{"compound": "gaseous Rh(acac)(C2H4)2", "system": "name: (acetylacetonato)bis(ethylene)rhodium", "method": "ωB97M-V//ωB97X-D3(BJ)", "Rh 4d character of the vertically ionized orbital [%]": 86, "O 2p character of the vertically ionized orbital [%]": 5, "Rh 5s character of the vertically ionized orbital [%]": 4, "rms radius of the hole orbital for vertical ionization [Å]": 1.2}
{"compound": "gaseous Rh(CO)(PH3)", "system": "name: carbonyl(phosphine)rhodium", "method": "ωB97M-V//ωB97X-D3(BJ)", "Rh 4d character of the vertically ionized orbital [%]": 58, "Rh 5s character of the vertically ionized orbital [%]": 33, "P 3p character of the vertically ionized orbital [%]": 4, "rms radius of the hole orbital for vertical ionization [Å]": 1.5}
{"compound": "gaseous Rh(OAc)3", "system": "name: tris(acetato)rhodium", "method": "ωB97M-V//ωB97X-D3(BJ)", "Rh 4d character of the vertically ionized orbital [%]": 79, "O 2p character of the vertically ionized orbital [%]": 19, "rms radius of the hole orbital for vertical ionization [Å]": 1.3}
{"compound": "gaseous RhOCl", "system": "name: chlorooxorhodium", "method": "ωB97M-V//ωB97X-D3(BJ)", "remark": "spin-contaminated", "Rh 4d character of the vertically ionized orbital [%]": 47, "Rh 5s character of the vertically ionized orbital [%]": 19, "O 2p character of the vertically ionized orbital [%]": 16, "Cl 3p character of the vertically ionized orbital [%]": 15, "rms radius of the hole orbital for vertical ionization [Å]": 1.5}
{"compound": "gaseous RhF2(OH)", "system": "name: difluoro(hydroxo)rhodium", "method": "ωB97M-V//ωB97X-D3(BJ)", "Rh 4d character of the vertically ionized orbital [%]": 72, "Rh 5s character of the vertically ionized orbital [%]": 10, "O 2p character of the vertically ionized orbital [%]": 9, "F 2p character of the vertically ionized orbital [%]": 7, "rms radius of the hole orbital for vertical ionization [Å]": 1.2}
{"compound": "gaseous Rh(iPr-amd)", "system": "name: (N,N'-diisopropylacetamidinato)rhodium", "method": "ωB97M-V//ωB97X-D3(BJ)", "remark": "a ground state's spin is unsure; spin-contaminated", "Rh 4d character of the vertically ionized orbital [%]": 83, "Rh 5s character of the vertically ionized orbital [%]": 8, "N 2p character of the vertically ionized orbital [%]": 6, "rms radius of the hole orbital for vertical ionization [Å]": 1.3}
{"compound": "gaseous RhF4", "system": "name: rhodium tetrafluoride", "method": "ωB97M-V//ωB97X-D3(BJ)", "Rh 4d character of the vertically ionized orbital [%]": 73, "F 2p character of the vertically ionized orbital [%]": 16, "Rh 5s character of the vertically ionized orbital [%]": 9, "rms radius of the hole orbital for vertical ionization [Å]": 1.1}